DFT results

Compound; Symmetry; System; lab value; Theory; Remark; Result
PbSb2Te4; R-3m, no. 166; (0001) plane strained biaxially by +1.5%; -; PBEsol0; -; theoretical min. direct gap 0.930 eV
Na2PO8I; P3, no. 143; -; -; WC; -; formation energy per atom -0.86 eV atom⁻¹
Ti3SrBa2O9; P4/mmm, no. 123; uniaxially strained by +1% along [001]; -; PBE; -; "a 3.982 Å; length of lattice vector c 12.10 Å; mass density 5.627 g/cm3; average nearest-neighbor distance 2.154 Å; shortest O nearest-neighbour distance 1.962 Å; maximum distance from O to its first-shell neighbors 2.047 Å"
V3Rb3O8; P-3m1, no. 164; -; -; r2SCAN; -; largest single-site spin moment (m_max) 1.770 μ_B
KCsSe; F-43m, no. 216; -; -; HSE06@PBE; -; theoretical min. direct gap 3.216 eV
Sc4YN5; Immm, no. 71; -; -; PET-MAD-S 1.6 (machine-learned potential); without LO-TO splitting; highest phonon wavenumber at q = 0 (without LO–TO splitting) 643 cm-1
Ga2PAs; P-4m2, no. 115; keeping the In2PAs lattice; -; GFN1-xTB (tight binding); -; lowest optical phonon frequency at Γ (imaginary shown as negative) 81.92 cm-1
antifluorite lithium oxide; -; under 12 GPa pressure; "Li2O (CaF2 type, Fm-3m) at ambient pressure: density 2.013 g/cm³; Li2O (antifluorite, Fm-3m) at ambient pressure: a = 4.628 Å"; r2SCAN; -; "a 4.420 Å; mass density 2.299 g/cm3; average nearest-neighbor distance 1.914 Å; shortest Li nearest-neighbour distance 1.914 Å; maximum distance from Li to its first-shell neighbors 1.914 Å; volume change -9.695 %"
Ge2Ga2Te5; P-3m1, no. 164; (0001) plane strained biaxially by +2%; -; LDA (VWN); -; theoretical band-gap energy 0.00 eV
Ga2ScYN4; I-4, no. 82; -; -; SCAN; -; electron effective mass 0.54 m_0
CoMn2Ba2F10; C2/m, no. 12; -; -; PBE+U; -; "a 19.23 Å; cell parameter along the b axis 6.316 Å; length of lattice vector c 7.885 Å; conventional unit cell angle β 111.2 degrees"
RuCr2NbCN; Pm, no. 6; (001) plane strained biaxially by +2%; -; PBE; -; "maximum distance from Cr to its first-shell neighbors 1.961 Å; out-of-plane strain normal to (001) -1.369 %"